Simulation summary

Crystal & Symmetry & System & Method & Computed smallest direct band-gap energy E$_{g}$,dir [eV] & measured \\
\hline
CsCdInTe3 & C2/c & on the r2SCAN+rVV10 structure & G₀W₀@r2SCAN & 2.59 & band gap 1.78 eV (monoclinic) \\
trigonal CaI$_{2}$ & #164 & geometry: r2SCAN-rVV10 & CAM-B3LYP & 7.94 & - \\
hexagonal perovskite Ta$_{4}$Ba$_{5}$O$_{15}$ & - & - & r2SCAN+D3 & 3.63 & - \\
ZnAs & Pbca & - & r2SCAN0 & 2.18 & - \\
NaCl & - & - & r2SCANh & 6.68 & band gap 9.1 eV \\
monoclinic Nb$_{2}$Cs$_{3}$AsSe$_{11}$ & #9 & - & HSE06+D3 & 2.04 & - \\
orthorhombic Ga$_{2}$Ru & #70 & - & hybrid DFT (HSE06) & 1.51 & - \\
tetragonal AuCsCl$_{3}$ perovskite & #139 & geometry: r2SCAN-rVV10 & CAM-B3LYP & 3.30 & - \\
RTA (RbTiO$_{5}$As) & - & - & revPBE+D3 & 3.15 & - \\
KIn(TeO3)2 & Pnma & on the r2SCAN structure & evGW0 & 5.26 & - \\
monoclinic Nb$_{2}$K$_{3}$AsSe$_{11}$ & #9 & - & optB86b-vdW & 1.15 & - \\
La3CuGeSe7 & P63 & on the r2SCAN+rVV10 structure & mTASK & 2.05 & band gap 2.0 eV (hexagonal, approximate value) \\